DFT results

Formula  System  Theory  Remark  Result
zinc-blende SZn  point defect Sn<sub>Zn</sub>, charge +2, atom: Zn with 4 S at 2.30 to 2.44 Å, 3.9 Å from the defect  DFT-r2SCAN  -  Bader charge of Zn (ground state) 0.94 e; change in the Bader charge of Zn (from the perfect crystal) 0.00 e
hydroxylated (0001) slab of wurtzite ZnO (bridging OH: 5.6 nm⁻²)  surface Zn atom (bonded to 3 O, and to Cl of the adsorbate; 1.4 Å below the adsorbate-free surface's top heavy atom) beside reacted Cl2 (split into Cl (on Zn) and Cl (on O and Zn)), coverage 0.92 per nm²  r²SCAN on r²SCAN+rVV10 geometries  the slab has an unscreened polarization field; other products may be lower  Bader charge of Zn (ground state) 1.25 e; Bader charge of Zn (with the core hole, counting its charge) 1.81 e